Q: What does DFT-PBEsol give for MoNb₂P₅Ta₂ (No. 187)?
A: The lowest optical phonon at the zone centre (negative if imaginary) is 87.92 cm⁻¹, the resistivity from phonons at 300 K (in the basal plane) is 28.27 μΩ cm, the resistivity from phonons at 300 K (along c) is 27.05 μΩ cm, the electron-phonon coupling constant λ is 0.172 and the electrons' mean free path at 300 K is 12.82 nm.

Task: estimate the PBEsol+DMFT result for AlTiW₂ (No. 131).
Answer: largest lasting moment of a d shell in the paramagnet 0.194 μB, largest instantaneous moment of a d shell 1.625 μB and mass enhancement of the quasiparticles 1.089

Task: estimate the DFT-PBEsol result for AsCaCdH (No. 186).
Answer: computed band gap 1.0 eV

Q: What does DFT-r2SCAN give for CaMg2N2O8 (P-3)?
A: The volume is 12 Å³ per atom.

Q: What does PET-OMat-S (machine-learned potential) give for Ca₂CrO₆Sb (No. 12)?
A: The bulk modulus is 154 GPa.

Task: estimate the TPSS result for MoRu₃ (No. 25).
Answer: density of states within about 0.2 eV of the Fermi level 0.913 states/eV per atom and mean Fermi velocity 4.525 10⁵ m/s

Task: estimate the r2SCAN+D3(BJ)-ATM result for AlCWZr (No. 164).
Answer: volume 15 Å³ per atom

Task: estimate the DFT-HSE06 result for Si₆Ta₂W (No. 21).
Answer: computed band gap 0.0 eV

Task: estimate the rigid-ion Morse (force field) result for ilmenite-type O₃SiZn (No. 148) (-0.75% [11̄00] uniaxial strain) (remark: without LO-TO splitting).
Answer: top optical phonon 924 cm⁻¹

Task: estimate the rVV10 result for Hf2TiTe6 (P-3m1) (-1% biaxial strain in the (0001) plane).
Answer: lowest optical phonon at the zone centre (negative if imaginary) 19.05 cm⁻¹

Q: What does DD-RSH-CAM give for HfO₂ (No. 137) (+1.5% [001] uniaxial strain)?
A: The computed smallest direct gap is 7.415 eV.
Experiment gives unstrained HfO2 (phase not stated) a smallest direct gap of 5.9 eV.

Task: estimate the PET-MAD-S 1.6 (machine-learned potential) result for BaMgMoO₆Sr (No. 216).
Answer: bulk modulus 132 GPa

Q: What does DFT-PBEsol give for ordered AlAs₀.₆₂₅Sb₀.₃₇₅ (No. 160)?
A: The volume is 25 Å³ per atom.

Task: estimate the DFT-r2SCAN result for AlIn₃Mg₂O₈ (No. 166).
Answer: hole mass (harmonic mean over directions) 1.349 m_e

Task: estimate the DFT-r2SCAN result for AuAgCl6 (R-3).
Answer: energy of formation -0.3 eV per atom

Q: What does PBEsol+D3(BJ) give for AsAuBa₂ (No. 225)?
A: The lowest optical phonon at the zone centre (negative if imaginary) is 65.24 cm⁻¹.

Task: estimate the DFT-HSE06 result for HfSe₄Sr₂ (No. 139) (lattice parameters set to Ba₂HfSe₄ values).
Answer: computed smallest direct gap 1.435 eV

Q: What does DFT-r2SCAN give for MgSrCu2 (P63/mmc)?
A: The energy of formation is -0.1 eV per atom.

Q: What does rVV10 give for ReSeTe₃Ti (No. 156)?
A: The energy of formation is -0.2 eV per atom.

Q: What does PET-OMat-S (machine-learned potential) give for ordered InP₀.₇₅Sb₀.₂₅ (No. 160)?
A: The shear modulus (Hill average) is 21.68 GPa, the Young's modulus (Hill average) is 56.77 GPa, the elastic constant C11 is 84.55 GPa, the elastic constant C12 is 32.10 GPa, the elastic constant C13 is 29.07 GPa and the elastic constant C33 is 97.03 GPa.

Q: What does SevenNet-0+D3(BJ) (machine-learned potential) give for Al₂AsPSe₈ (No. 5)?
A: The lowest optical phonon at the zone centre (negative if imaginary) is 40.82 cm⁻¹.

Q: What does DFT (LDA) give for AuBiCsK (No. 40)?
A: The energy of formation is -0.4 eV per atom.

Q: What does DFT-PBEsol give for N₂RuTiW₂ (No. 44)?
A: The volume is 12 Å³ per atom.

Q: What does DFT-r2SCAN give for F₆KRhSr (No. 149) (+1.5% biaxial strain parallel to (112̄0))?
A: The energy relative to the unstrained cell is 1.300 meV/atom and the mean in-plane stress, positive in tension is 0.833 GPa.

Q: What does PET-OMAD-S (machine-learned potential) give for Cd₄HgSeTe₄ (No. 119)?
A: The elastic constant C44 is 18.78 GPa, the Poisson's ratio (Hill average) is 0.359, the longitudinal speed of sound in a polycrystal is 3.076 km/s, the transverse speed of sound in a polycrystal is 1.442 km/s and the elastic Debye temperature is 150.6 K.

Task: estimate the GAM result for Cd₂O₆SbY (No. 146).
Answer: mean electronic relative permittivity 4.286, long-wavelength refractive index (mean over directions) 2.070 and birefringence (extraordinary less ordinary index) -0.054

Q: What does r2SCAN+rVV10+SOC give for AgGe₂S₄Y (No. 10)?
A: The energy of formation is -0.9 eV per atom.

Task: estimate the MACE-MPA-0 (machine-learned potential) result for LaTaNi2Ge2 (P-3m1).
Answer: shear modulus (Hill average) 59.03 GPa, Young's modulus (Hill average) 151.3 GPa, elastic constant C11 226.8 GPa, elastic constant C12 88.38 GPa, elastic constant C13 68.34 GPa and elastic constant C33 156.7 GPa

Task: estimate the DFT (LDA) result for NaSbSSe (R3m).
Answer: computed smallest direct gap 0.992 eV

Task: estimate the optB88-vdW result for Ba3Br2Cl4 (Amm2).
Answer: energy of formation -2.8 eV per atom

Task: estimate the DFT-HSE06 result for IrSe₂ (No. 136).
Answer: computed band gap 0.0 eV
Measurements on IrSe2 (Pnma) find an optical gap of 1.0 eV (300 K, direct, approximate).

Q: What does PET-MAD-S 1.6 (machine-learned potential) give for AgCaF₆Sc (No. 143)?
A: The bulk modulus is 106 GPa.